Simulation summary

With HISS, we obtain for the (010) surface of GaO (Immm) (9.9 Å film) an electron affinity (EA) of 2.3 eV.
Calculations on a neutral tin vacancy (Vac_Sn) in V₆SnGe (No. 200) (32-atom cell) with GGA-PBEsol yield an electronic DOS in a window of about ±0.4 eV centered on the Fermi energy of 1.383 states/eV per atom.